DFT results

With PBEsol, we obtain for Fe3NiO4 (Pmmm, #47) a heat of formation of -0.81 eV atom⁻¹.
With PBE, we obtain for CuPt-ordered GaAlAs2 (R3m) (-1% biaxial strain in the (0001) plane) a cell length a of 4.019 Å, a c lattice constant of 19.97 Å, a theoretical density of 4.396 g/cm³, an average nearest-neighbour interatomic distance of 2.469 Å, a minimum first-shell distance around As of 2.465 Å and a longest As bond length in the first coordination shell of 2.489 Å.
Calculations on YSc3Al2N6 (C2) (+2% biaxial strain in the (001) plane) with PBE yield a cell length a of 5.644 Å, a b-axis length of 9.571 Å, a c lattice constant of 5.503 Å, a theoretical density of 4.346 g/cm³, an average nearest-neighbour interatomic distance of 2.153 Å and a minimum first-shell distance around N of 2.059 Å.
Calculations on HoVB4 (Pbam, #55) with PBE yield a cell length a of 5.992 Å, a b-axis length of 11.60 Å and a c lattice constant of 3.432 Å.
Calculations on RuNi3GeSi3 (R3, #146) with MACE-MPA-0 (machine-learned potential) yield a Hill-averaged shear modulus GH of 66.65 GPa, a Young's modulus E in the Hill approximation of 178.0 GPa, an elastic constant C11 of 265.8 GPa, an elastic constant C12 of 126.7 GPa, an elastic constant C13 of 143.7 GPa and an elastic constant C33 of 265.5 GPa.
Calculations on Cd5S3SeTe (Imm2, #44) with MACE-MPA-0 (machine-learned potential) yield a heat of formation of -0.59 eV atom⁻¹.
With PBE, we obtain for Co2InSb (Fm-3m) (at 4 GPa) a mean atomic volume of 15.6 Å³ per atom.
With PBEsol, we obtain for GaAlNP (Pmm2, #25) ((001)-plane biaxial strain: +2%, cell clamped out of plane) (remark: doubtful) a near-Fermi-level density of states (DOS, window half-width ≈ 0.2 eV) of 0.033 states/eV per atom.
Calculations on In3As2Sb (I-4m2, #119) with PBEsol yield a min. optical phonon freq. at Γ (imag. as negative) of 38.81 cm^-1.
Calculations on ZB GaAs (biaxially strained by +1% in the (110) plane) with PBEsol yield a min. optical phonon freq. at Γ (imag. as negative) of 255.9 cm^-1.
Calculations on TaReB (Fmmm) with PBE yield a mean atomic volume of 12.6 Å³ per atom.
Calculations on Ga2AlAs2Bi (I-4m2, #119) with r2SCAN (remark: doubtful: it includes the strain energy of another functional's geometry) yield a heat of formation of -0.31 eV atom⁻¹.